Simulation summary

Within r2SCAN+rVV10, amorphous Zr57Ti34La9 oxide (remark: a learned potential made the glass) is found to have a density of 5.073 g/cm³, a Young's modulus of 124 GPa, a mean coordination of the cations of 6.33, a mean bond length of 2.115 Å and a formation energy of -3.57 eV/atom.